DFT results

Al2PAs (P3m1), -4.5% biaxial strain in the (11-20) plane / PBEsol (remark: doubtful) / static dielectric constant κ 11
Ca2NCl (calcium nitride chloride) (R-3m), -2% uniaxial strain along [0001] / PBEsol / static dielectric constant κ 13